First-principles data

- Si(100)-2×1 surface saturated with H–Si–Si–NH2 dimers, all oriented the same way within a row, O atom (bonded to Mo; one of 2 alike) of intact adsorbed MoO2Cl2, areal coverage of 0.85 per square nanometer: r²SCAN ΔSCF on r²SCAN+rVV10 geometries (remark: its lab check passed, but had no case like this; at best metastable, as a reacted form is lower; less sure, as electrons probably drifted into a level that the hole pulls down) O 1s binding energy (referenced to the vacuum level of the adsorbate-free surface, calibrated to one measured line) 534.77 eV
- (101) face of alpha-cristobalite SiO2 carrying 4.9 hydroxyls per square nanometre as single silanols, Hf atom (in C4H11HfO3; bonded to 3 O, and to 2 O of the surface) of the adsorbed product of the step O-Hf(OEt)3* + H2O → O-Hf(OH)(OEt)2* + EtOH (earlier: Hf(OEt)4 monomer binds at O-H and loses OEt as EtOH), areal coverage of 0.61 per square nanometer: r²SCAN+rVV10 (remark: the product may have lower forms) minimum Hf–O bond length 1.90 Å, largest bond length d(Hf–O) 2.03 Å, distance from Hf to the nearest surface O atom 1.94 Å, longest Hf–O bond length to the surface 2.38 Å, height above the topmost non-hydrogen atom of the adsorbate-free surface 1.2 Å
- V_O with added H near the a-Al2O3/a-InGaZn4O7 interface, in the amorphous InGaZn4O7, 2.2 Å away from interface 1: HISS (remark: one site in one model; a metastable level in HSE06; the passivant doesn't stay bonded at the defect; the same calculation in HSE06 missed its lab check) +2/+1 trap level above the valence band edge of amorphous InGaZn4O7 2.05 eV
- AlMe3 adsorbed on hydroxylated anatase TiO2(001), with 4.7 terminal OH per nm², non-dissociative adsorption, θ = 0.78 nm⁻²: r²SCAN+rVV10 (remark: the real surface's reconstruction is left out; at best metastable, as a reacted form is lower in r2SCAN+rVV10) q_ads (Bader, net) 0.06 e, vacuum level shift ΔE_vac due to adsorption 0.29 eV
- hydroxylated monoclinic HfO2(-111), with 2.3 terminal OH and 2.3 bridging OH per nm², C atom (bonded to 3 H and N; one of 8 alike) of intact adsorbed Hf(NMe2)4, coverage 0.76 per nm²: HSE06 ΔSCF on r²SCAN+rVV10 geometries (remark: its lab check passed, but had no case like this; at best metastable, as a reacted form is lower) C 1s binding energy (referenced to the vacuum level of the adsorbate-free surface, calibrated to one measured line) 290.23 eV
- amorphous InGaZnO4 of low density (5.24 g/cm³), O atom (neighbours Ga at 1.86 Å (which has 3 O), Zn at 1.87 Å (4 O), In at 2.06 Å (6 O); 2.84 Å from the defect) at an O vacancy (charge 0; the missing O was bonded to 1 In, 1 Ga and 1 Zn; nearest metals Ga at 1.4 Å, Zn at 1.8 Å, In at 2.2 Å, Zn at 3.0 Å and In at 3.5 Å), 1 eV broadening, energy scale calibrated to ZnO's measured peak: r²SCAN with half a core hole (remark: not checked against measurements; a learned potential made the glass) oxygen K-edge photoabsorption cross section at peak 1 of 2 1.07 Mb, σ_peak (O K-edge, 2nd of 2 peaks) 1.00 Mb
- reaction SiH2I2* → SiH2I* + I* on Si-terminated PtSi(011) (axes b < a < c) precovered with 6.3 Cl per nm², slab cell with a surface area of 1.58 nm²: RPBE//rev-vdW-DF2 (remark: not checked against measurements; the surface itself rearranges) surface reaction energy ΔE, each adsorbate in its own cell 1.77 eV
- β-Si3N4(0001) covered with NH2 (6.0 nm⁻²) and NH (6.0 nm⁻²), band of the Si-C stretch of CH3 bonded to Si (mixed with the rock of CH3 bonded to Si; bend of NH bonded to two Si; one mode per cell) at the reacting site after the step N-H* + SiMe3Cl → N-SiMe3* + HCl, 1.5 nm² per periodic cell: rev-vdW-DF2 (remark: not checked against measurements; the product may have lower forms; less sure, as it couples to atoms that were held) out-of-plane IR intensity per cell 5.1 km/mol
- porous low-k organosilicate glass (SiCOH) with two methyl groups per three Si atoms (simulated as Si27C18O45H54), one Ne atom: rev-vdW-DF2 on r²SCAN+rVV10 geometries (remark: not checked against measurements; the glass is a bond-switching model; in some cells what the saddle joins is unconfirmed, or a lower path may be missing, or the top is approximate, as no saddle converged) median Ea for permeation (highest transition state on the easiest route through the glass vs. the free gas, n = 5 cells) -0.04 eV, diffusion energy barrier ΔE_diff (top of the easiest pathway through the glass, with the lowest-energy site as zero), median value for 5 cells 0.03 eV
- CH2CO adsorbed on Ni(111): RPBE//rev-vdW-DF2 (remark: the same calculation in rev-vdW-DF2 missed its lab check) adsorption energy E_ads (negative = bound) -0.40 eV, E_form (ref. CH4(g), H2O(g), H2(g)) 3.55 eV
- dissociative attachment process e + CH3CHFCH3 → H⁻ + CH3CHFCH2 in the gas phase, parent molecule: 2-fluoropropane: r²SCAN-D4//ωB97X-D3(BJ) (remark: not checked against measurements) 0 K thermochemical threshold energy 3.47 eV
- bare Cu(100) slab, reaction H2 → H* + H*, surface cell area 1.01 nm², p = 10 Pa: transition-state theory on optB88-vdW//r²SCAN+rVV10 (remark: r2SCAN+rVV10 missed its lab check on barriers; assumes that the H is carried off) log10 of the net rate per site in s⁻¹ at 150 °C, ignoring competing reactions -2.8, log10 of the net rate per site in s⁻¹ at 250 °C, ignoring competing reactions -1.7, log10 of the net rate per site in s⁻¹ at 350 °C, ignoring competing reactions -0.9, log10 of the net rate per site in s⁻¹ at 450 °C, ignoring competing reactions -0.4